| crystal | space group | functional | remark | highest Γ-point phonon frequency [cm⁻¹] |
|---|---|---|---|---|
| NbWS4 | P2/m | GFN1-xTB (tight binding) | without LO-TO splitting | 398 |